Calculated properties

ReB [Pmma] / DFT (PBE) / volume 10.8 Å^3/atom
Pb2CdO2Cl2 [C2/m] / r2SCAN+rVV10 / volume 21.4 Å^3/atom